When Co6 Ge6 Li1 (P6/mmm, #191) (relaxed using the r2SCAN functional) is calculated with PBEsol + Boltzmann transport with a constant mean free path (remark: the same calculation in r2SCAN missed its lab check; the mean Hall coefficient's sign depends on the scattering that is assumed; so anisotropic that a polycrystal's value can lie far from the mean), the 295 K ordinary Hall coeff. (low field, B along a, − for electrons, + for holes) is 0.597 ×10⁻¹⁰ m³/C, the ordinary Hall resistivity per unit field ρ_H/B at 295 K for weak B along c (negative for electron-like conduction) is 6.09 ×10⁻¹⁰ m³/C and the directional mean of the ordinary Hall coefficient for ω_cτ ≪ 1 at 295 K (R_H < 0 for electrons) is 2.43 ×10⁻¹⁰ m³/C.

When P1 Re2 (Pnma, #62) (crystal structure from r2SCAN, cell edges b, a, c in order of increasing length) is calculated with r²SCAN + SOC + Boltzmann transport with a constant relaxation time (remark: the same calculation in r2SCAN missed its lab check on Hall coefficients for a constant mean free path), the 295 K ordinary Hall coeff. (low field, B along a, − for electrons, + for holes) is -2.56 ×10⁻¹⁰ m³/C, the ordinary low-field Hall coefficient R_H for B ∥ b at 295 K (negative for electrons) is -2.07 ×10⁻¹⁰ m³/C, the ordinary Hall resistivity per unit field ρ_H/B at 295 K for weak B along c (negative for electron-like conduction) is 1.92 ×10⁻¹⁰ m³/C and the directional mean of the ordinary Hall coefficient for ω_cτ ≪ 1 at 295 K (R_H < 0 for electrons) is -0.902 ×10⁻¹⁰ m³/C.

We ran PBEsol + Boltzmann transport with a constant relaxation time on A15 Nb₃Sb (relaxed using the r2SCAN functional) (remark: the same calculation in r2SCAN missed its lab check on Hall coefficients for a constant mean free path; the mean Hall coefficient's sign depends on the scattering that is assumed) and found that its low-field ordinary Hall constant at 295 K (positive if hole-like) is -0.195 ×10⁻¹⁰ m³/C.

We ran LAK + Boltzmann transport with a constant relaxation time on Ca1 Cu1 In2 (Cmcm, #63) (r2SCAN-relaxed structure, a < c < b) (remark: the same calculation in r2SCAN missed its lab check on Hall coefficients for a constant mean free path) and found that its 295 K ordinary Hall coeff. (low field, B along a, − for electrons, + for holes) is -1.95 ×10⁻¹⁰ m³/C, its ordinary low-field Hall coefficient R_H for B ∥ b at 295 K (negative for electrons) is 5.30 ×10⁻¹⁰ m³/C, its ordinary Hall resistivity per unit field ρ_H/B at 295 K for weak B along c (negative for electron-like conduction) is 4.27 ×10⁻¹⁰ m³/C and its directional mean of the ordinary Hall coefficient for ω_cτ ≪ 1 at 295 K (R_H < 0 for electrons) is 2.54 ×10⁻¹⁰ m³/C.

When Mg1 Ni6 Si6 (P6/mmm, #191) (relaxed using the r2SCAN functional) is calculated with HSE06 + Boltzmann transport with a constant relaxation time (remark: the same calculation in r2SCAN missed its lab check on Hall coefficients for a constant mean free path; a component's sign depends on the scattering that is assumed; so anisotropic that a polycrystal's value can lie far from the mean), the 295 K ordinary Hall coeff. (low field, B along a, − for electrons, + for holes) is -1.18 ×10⁻¹⁰ m³/C, the ordinary Hall resistivity per unit field ρ_H/B at 295 K for weak B along c (negative for electron-like conduction) is -0.426 ×10⁻¹⁰ m³/C and the directional mean of the ordinary Hall coefficient for ω_cτ ≪ 1 at 295 K (R_H < 0 for electrons) is -0.925 ×10⁻¹⁰ m³/C.

We ran LAK + Boltzmann transport with a constant relaxation time on Au2 P2 Pb1 (Cmcm, #63) (r2SCAN-relaxed structure, a < c < b) (remark: the same calculation in r2SCAN missed its lab check on Hall coefficients for a constant mean free path) and found that its 295 K ordinary Hall coeff. (low field, B along a, − for electrons, + for holes) is 3.91 ×10⁻¹⁰ m³/C, its ordinary low-field Hall coefficient R_H for B ∥ b at 295 K (negative for electrons) is -1.60 ×10⁻¹⁰ m³/C, its ordinary Hall resistivity per unit field ρ_H/B at 295 K for weak B along c (negative for electron-like conduction) is 0.182 ×10⁻¹⁰ m³/C and its directional mean of the ordinary Hall coefficient for ω_cτ ≪ 1 at 295 K (R_H < 0 for electrons) is 0.832 ×10⁻¹⁰ m³/C.

When cubic SnP (relaxed using the r2SCAN functional) is calculated with r²SCAN + SOC + Boltzmann transport with a constant mean free path (remark: the same calculation in r2SCAN missed its lab check), the low-field ordinary Hall constant at 295 K (positive if hole-like) is -2.36 ×10⁻¹⁰ m³/C.

We ran PBEsol + Boltzmann transport with a constant relaxation time on Y3Pd2 (R-3) (r2SCAN structure) (remark: the same calculation in r2SCAN missed its lab check on Hall coefficients for a constant mean free path; a lower, magnetic state may exist) and found that its 295 K ordinary Hall coeff. (low field, B along a, − for electrons, + for holes) is -4.28 ×10⁻¹⁰ m³/C, its ordinary Hall resistivity per unit field ρ_H/B at 295 K for weak B along c (negative for electron-like conduction) is 1.94 ×10⁻¹⁰ m³/C and its directional mean of the ordinary Hall coefficient for ω_cτ ≪ 1 at 295 K (R_H < 0 for electrons) is -2.20 ×10⁻¹⁰ m³/C.

We ran LAK + Boltzmann transport with a constant mean free path on Y2BiO2 (I4/mmm) (r2SCAN structure) (remark: the same calculation in r2SCAN missed its lab check; may not be converged; so anisotropic that a polycrystal's value can lie far from the mean; numerically unsure, as it hardly conducts in one direction) and found that its 295 K ordinary Hall coeff. (low field, B along a, − for electrons, + for holes) is -4.27 ×10⁻¹⁰ m³/C, its ordinary Hall resistivity per unit field ρ_H/B at 295 K for weak B along c (negative for electron-like conduction) is 0.008 ×10⁻¹⁰ m³/C and its directional mean of the ordinary Hall coefficient for ω_cτ ≪ 1 at 295 K (R_H < 0 for electrons) is -2.84 ×10⁻¹⁰ m³/C.

We ran r²SCAN + SOC + Boltzmann transport with a constant relaxation time on Cu1 Si1 Y1 (P6₃/mmc, #194) (relaxed using the r2SCAN functional) (remark: the same calculation in r2SCAN missed its lab check on Hall coefficients for a constant mean free path; the mean Hall coefficient's sign depends on the scattering that is assumed) and found that its 295 K ordinary Hall coeff. (low field, B along a, − for electrons, + for holes) is 9.13 ×10⁻¹⁰ m³/C, its ordinary Hall resistivity per unit field ρ_H/B at 295 K for weak B along c (negative for electron-like conduction) is 22.6 ×10⁻¹⁰ m³/C and its directional mean of the ordinary Hall coefficient for ω_cτ ≪ 1 at 295 K (R_H < 0 for electrons) is 13.6 ×10⁻¹⁰ m³/C.

We ran LAK + Boltzmann transport with a constant mean free path on ordered Mg₀.₅Zn₀.₅Ag (Fm3̄m, #225) (relaxed using the r2SCAN functional) (remark: the same calculation in r2SCAN missed its lab check) and found that its low-field ordinary Hall constant at 295 K (positive if hole-like) is 0.575 ×10⁻¹⁰ m³/C.

We ran LAK + Boltzmann transport with a constant mean free path on Au5 Rb1 (P6/mmm, #191) (relaxed using the r2SCAN functional) (remark: the same calculation in r2SCAN missed its lab check; a component's sign depends on the scattering that is assumed) and found that its 295 K ordinary Hall coeff. (low field, B along a, − for electrons, + for holes) is -0.687 ×10⁻¹⁰ m³/C, its ordinary Hall resistivity per unit field ρ_H/B at 295 K for weak B along c (negative for electron-like conduction) is -1.58 ×10⁻¹⁰ m³/C and its directional mean of the ordinary Hall coefficient for ω_cτ ≪ 1 at 295 K (R_H < 0 for electrons) is -0.986 ×10⁻¹⁰ m³/C.

We ran LAK + Boltzmann transport with a constant relaxation time on Nb1 Ni1 P1 (Pnma, #62) (crystal structure from r2SCAN, cell edges b, a, c in order of increasing length) (remark: the same calculation in r2SCAN missed its lab check on Hall coefficients for a constant mean free path; the mean Hall coefficient's sign depends on the scattering that is assumed) and found that its 295 K ordinary Hall coeff. (low field, B along a, − for electrons, + for holes) is 2.93 ×10⁻¹⁰ m³/C, its ordinary low-field Hall coefficient R_H for B ∥ b at 295 K (negative for electrons) is 12.4 ×10⁻¹⁰ m³/C, its ordinary Hall resistivity per unit field ρ_H/B at 295 K for weak B along c (negative for electron-like conduction) is -31.2 ×10⁻¹⁰ m³/C and its directional mean of the ordinary Hall coefficient for ω_cτ ≪ 1 at 295 K (R_H < 0 for electrons) is -5.29 ×10⁻¹⁰ m³/C.

When ZrRuSi (P-62m) (r2SCAN structure) is calculated with LAK + Boltzmann transport with a constant mean free path (remark: the same calculation in r2SCAN missed its lab check; so anisotropic that a polycrystal's value can lie far from the mean), the 295 K ordinary Hall coeff. (low field, B along a, − for electrons, + for holes) is -3.29 ×10⁻¹⁰ m³/C, the ordinary Hall resistivity per unit field ρ_H/B at 295 K for weak B along c (negative for electron-like conduction) is -3.75 ×10⁻¹⁰ m³/C and the directional mean of the ordinary Hall coefficient for ω_cτ ≪ 1 at 295 K (R_H < 0 for electrons) is -3.44 ×10⁻¹⁰ m³/C.

When In2 Li1 Ru1 (Fm3̄m, #225) is calculated with RPBE + Boltzmann transport with electron-phonon scattering (remark: the same calculation in r2SCAN missed its lab check on Hall coefficients for a constant mean free path), the low-field ordinary Hall constant at 295 K (positive if hole-like) is 0.462 ×10⁻¹⁰ m³/C and the μ_Hall (T = 295 K, e-ph scattering only) is 3.9 cm² V⁻¹ s⁻¹.

When Hf5 In4 Rh2 (Pbam, #55) (DFT-r2SCAN optimised structure, c_0 < a_0 < b_0) is calculated with r²SCAN + SOC + Boltzmann transport with a constant relaxation time (remark: the same calculation in r2SCAN missed its lab check on Hall coefficients for a constant mean free path; the mean Hall coefficient's sign depends on the scattering that is assumed; may not be converged; so anisotropic that a polycrystal's value can lie far from the mean), the 295 K ordinary Hall coeff. (low field, B along a, − for electrons, + for holes) is -3.35 ×10⁻¹⁰ m³/C, the ordinary low-field Hall coefficient R_H for B ∥ b at 295 K (negative for electrons) is -1.41 ×10⁻¹⁰ m³/C, the ordinary Hall resistivity per unit field ρ_H/B at 295 K for weak B along c (negative for electron-like conduction) is 15.8 ×10⁻¹⁰ m³/C and the directional mean of the ordinary Hall coefficient for ω_cτ ≪ 1 at 295 K (R_H < 0 for electrons) is 3.70 ×10⁻¹⁰ m³/C.

We ran r²SCAN + Boltzmann transport with a constant mean free path on TlMo6S8 (R-3) (r2SCAN structure) (remark: this method missed its lab check) and found that its 295 K ordinary Hall coeff. (low field, B along a, − for electrons, + for holes) is -6.48 ×10⁻¹⁰ m³/C, its ordinary Hall resistivity per unit field ρ_H/B at 295 K for weak B along c (negative for electron-like conduction) is -4.63 ×10⁻¹⁰ m³/C and its directional mean of the ordinary Hall coefficient for ω_cτ ≪ 1 at 295 K (R_H < 0 for electrons) is -5.86 ×10⁻¹⁰ m³/C.

When Cd1 N1 Ni3 (Pm3̄m, #221) (relaxed using the r2SCAN functional) is calculated with HSE06 + Boltzmann transport with a constant relaxation time (remark: the same calculation in r2SCAN missed its lab check on Hall coefficients for a constant mean free path; the mean Hall coefficient's sign depends on the scattering that is assumed), the low-field ordinary Hall constant at 295 K (positive if hole-like) is 0.046 ×10⁻¹⁰ m³/C.

We ran PBEsol + Boltzmann transport with a constant mean free path on In1 P1 Pd5 (P4/mmm, #123) (relaxed using the r2SCAN functional) (remark: the same calculation in r2SCAN missed its lab check; a component's sign depends on the scattering that is assumed) and found that its 295 K ordinary Hall coeff. (low field, B along a, − for electrons, + for holes) is -2.72 ×10⁻¹⁰ m³/C, its ordinary Hall resistivity per unit field ρ_H/B at 295 K for weak B along c (negative for electron-like conduction) is 6.67 ×10⁻¹⁰ m³/C and its directional mean of the ordinary Hall coefficient for ω_cτ ≪ 1 at 295 K (R_H < 0 for electrons) is 0.413 ×10⁻¹⁰ m³/C.

When Cu1 Sb2 Y1 (P4/nmm, #129) (relaxed using the r2SCAN functional) is calculated with r²SCAN + Boltzmann transport with a constant mean free path (remark: this method missed its lab check; the mean Hall coefficient's sign depends on the scattering that is assumed; the bands' parts of the mean Hall coefficient nearly cancel, so unequal scattering could change even its sign; so anisotropic that a polycrystal's value can lie far from the mean), the 295 K ordinary Hall coeff. (low field, B along a, − for electrons, + for holes) is 1.69 ×10⁻¹⁰ m³/C, the ordinary Hall resistivity per unit field ρ_H/B at 295 K for weak B along c (negative for electron-like conduction) is 3.70 ×10⁻¹⁰ m³/C and the directional mean of the ordinary Hall coefficient for ω_cτ ≪ 1 at 295 K (R_H < 0 for electrons) is 2.36 ×10⁻¹⁰ m³/C.

When ZrCu2Zn (Fm-3m) (r2SCAN structure) is calculated with PBEsol + Boltzmann transport with a constant relaxation time (remark: the same calculation in r2SCAN missed its lab check on Hall coefficients for a constant mean free path), the low-field ordinary Hall constant at 295 K (positive if hole-like) is 1.12 ×10⁻¹⁰ m³/C.

We ran HSE06 + Boltzmann transport with a constant mean free path on LiCu2Sn (P63/mmc) (r2SCAN structure) (remark: the same calculation in r2SCAN missed its lab check) and found that its 295 K ordinary Hall coeff. (low field, B along a, − for electrons, + for holes) is 2.30 ×10⁻¹⁰ m³/C, its ordinary Hall resistivity per unit field ρ_H/B at 295 K for weak B along c (negative for electron-like conduction) is 2.80 ×10⁻¹⁰ m³/C and its directional mean of the ordinary Hall coefficient for ω_cτ ≪ 1 at 295 K (R_H < 0 for electrons) is 2.46 ×10⁻¹⁰ m³/C.

When B6 La1 (Pm3̄m, #221) (relaxed using the r2SCAN functional) is calculated with PBEsol + Boltzmann transport with a constant mean free path (remark: the same calculation in r2SCAN missed its lab check), the low-field ordinary Hall constant at 295 K (positive if hole-like) is -1.72 ×10⁻¹⁰ m³/C.

We ran HSE06 + Boltzmann transport with a constant mean free path on Hf2Ni3Si4 (Cmce) (r2SCAN structure, axes a < c < b) (remark: the same calculation in r2SCAN missed its lab check; a component's sign depends on the scattering that is assumed; so anisotropic that a polycrystal's value can lie far from the mean) and found that its 295 K ordinary Hall coeff. (low field, B along a, − for electrons, + for holes) is 10.2 ×10⁻¹⁰ m³/C, its ordinary low-field Hall coefficient R_H for B ∥ b at 295 K (negative for electrons) is 2.09 ×10⁻¹⁰ m³/C, its ordinary Hall resistivity per unit field ρ_H/B at 295 K for weak B along c (negative for electron-like conduction) is -0.331 ×10⁻¹⁰ m³/C and its directional mean of the ordinary Hall coefficient for ω_cτ ≪ 1 at 295 K (R_H < 0 for electrons) is 4.00 ×10⁻¹⁰ m³/C.

When Li3Tl (Fm-3m) is calculated with PBEsol + Boltzmann transport with electron-phonon scattering (remark: the same calculation in r2SCAN missed its lab check on Hall coefficients for a constant mean free path), the low-field ordinary Hall constant at 295 K (positive if hole-like) is 1.80 ×10⁻¹⁰ m³/C and the μ_Hall (T = 295 K, e-ph scattering only) is 12 cm² V⁻¹ s⁻¹.

We ran HSE06 + Boltzmann transport with a constant mean free path on B2 Ni1 W2 (Immm, #71) (structure optimized with r2SCAN, axes chosen so that c > b > a) (remark: the same calculation in r2SCAN missed its lab check) and found that its 295 K ordinary Hall coeff. (low field, B along a, − for electrons, + for holes) is 6.89 ×10⁻¹⁰ m³/C, its ordinary low-field Hall coefficient R_H for B ∥ b at 295 K (negative for electrons) is -6.48 ×10⁻¹⁰ m³/C, its ordinary Hall resistivity per unit field ρ_H/B at 295 K for weak B along c (negative for electron-like conduction) is 2.46 ×10⁻¹⁰ m³/C and its directional mean of the ordinary Hall coefficient for ω_cτ ≪ 1 at 295 K (R_H < 0 for electrons) is 0.954 ×10⁻¹⁰ m³/C.

When Ru1 Si1 Ta1 (Ima2, #46) (DFT-r2SCAN optimised structure, c_0 < a_0 < b_0) is calculated with PBEsol + Boltzmann transport with a constant mean free path (remark: the same calculation in r2SCAN missed its lab check; so anisotropic that a polycrystal's value can lie far from the mean), the 295 K ordinary Hall coeff. (low field, B along a, − for electrons, + for holes) is -18.1 ×10⁻¹⁰ m³/C, the ordinary low-field Hall coefficient R_H for B ∥ b at 295 K (negative for electrons) is -5.28 ×10⁻¹⁰ m³/C, the ordinary Hall resistivity per unit field ρ_H/B at 295 K for weak B along c (negative for electron-like conduction) is -3.31 ×10⁻¹⁰ m³/C and the directional mean of the ordinary Hall coefficient for ω_cτ ≪ 1 at 295 K (R_H < 0 for electrons) is -8.88 ×10⁻¹⁰ m³/C.

When Nb1 Sn2 (Fddd, #70) (structure optimized with r2SCAN, axes chosen so that c > b > a) is calculated with r²SCAN + Boltzmann transport with a constant mean free path (remark: this method missed its lab check; a component's sign depends on the scattering that is assumed; the bands' parts of the mean Hall coefficient nearly cancel, so unequal scattering could change even its sign), the 295 K ordinary Hall coeff. (low field, B along a, − for electrons, + for holes) is -1.99 ×10⁻¹⁰ m³/C, the ordinary low-field Hall coefficient R_H for B ∥ b at 295 K (negative for electrons) is 3.05 ×10⁻¹⁰ m³/C, the ordinary Hall resistivity per unit field ρ_H/B at 295 K for weak B along c (negative for electron-like conduction) is -1.83 ×10⁻¹⁰ m³/C and the directional mean of the ordinary Hall coefficient for ω_cτ ≪ 1 at 295 K (R_H < 0 for electrons) is -0.258 ×10⁻¹⁰ m³/C.

We ran LAK + Boltzmann transport with a constant mean free path on CrB-type ScSi (DFT-r2SCAN optimised structure, c_0 < a_0 < b_0) (remark: the same calculation in r2SCAN missed its lab check; so anisotropic that a polycrystal's value can lie far from the mean) and found that its 295 K ordinary Hall coeff. (low field, B along a, − for electrons, + for holes) is 0.247 ×10⁻¹⁰ m³/C, its ordinary low-field Hall coefficient R_H for B ∥ b at 295 K (negative for electrons) is 0.304 ×10⁻¹⁰ m³/C, its ordinary Hall resistivity per unit field ρ_H/B at 295 K for weak B along c (negative for electron-like conduction) is 3.25 ×10⁻¹⁰ m³/C and its directional mean of the ordinary Hall coefficient for ω_cτ ≪ 1 at 295 K (R_H < 0 for electrons) is 1.27 ×10⁻¹⁰ m³/C.

When YIr4B4 (P42/n) (r2SCAN structure) is calculated with HSE06 + Boltzmann transport with a constant relaxation time (remark: the same calculation in r2SCAN missed its lab check on Hall coefficients for a constant mean free path; so anisotropic that a polycrystal's value can lie far from the mean), the 295 K ordinary Hall coeff. (low field, B along a, − for electrons, + for holes) is 7.04 ×10⁻¹⁰ m³/C, the ordinary Hall resistivity per unit field ρ_H/B at 295 K for weak B along c (negative for electron-like conduction) is 27.6 ×10⁻¹⁰ m³/C and the directional mean of the ordinary Hall coefficient for ω_cτ ≪ 1 at 295 K (R_H < 0 for electrons) is 13.9 ×10⁻¹⁰ m³/C.

When La2C3 (I-43d) (r2SCAN structure) is calculated with LAK + Boltzmann transport with a constant mean free path (remark: the same calculation in r2SCAN missed its lab check), the low-field ordinary Hall constant at 295 K (positive if hole-like) is -0.814 ×10⁻¹⁰ m³/C.

When Bi2 Co1 Hf6 (P6̄2m, #189) (relaxed using the r2SCAN functional) is calculated with HSE06 + Boltzmann transport with a constant mean free path (remark: the same calculation in r2SCAN missed its lab check; so anisotropic that a polycrystal's value can lie far from the mean), the 295 K ordinary Hall coeff. (low field, B along a, − for electrons, + for holes) is -2.36 ×10⁻¹⁰ m³/C, the ordinary Hall resistivity per unit field ρ_H/B at 295 K for weak B along c (negative for electron-like conduction) is 50.7 ×10⁻¹⁰ m³/C and the directional mean of the ordinary Hall coefficient for ω_cτ ≪ 1 at 295 K (R_H < 0 for electrons) is 15.3 ×10⁻¹⁰ m³/C.